Computed values

W(110) [Im3̄m]/cubic BaZrO₃(100) Schottky contact, fit 2 by r²SCAN+rVV10 with HSE06 band edges (remark: this method failed a lab check: a barrier's change between two metals on one substrate) => n-type barrier height 1.18 eV, p-type barrier height 3.50 eV
cubic RbF(100)/orthorhombic BaTiO₃(010) interface, fit 3 by r²SCAN+rVV10 => ideal work of separation 0.628 J/m^2, minimum atom–atom distance between film and substrate 2.13 Å, dipole-induced potential shift at the interface -3.05 eV